Computed values

orthorhombic zirconium oxide (Pca2_1), point defect Na_i by r2SCAN → net atomic charge of Na from Bader analysis, defect charge state +1 0.81 e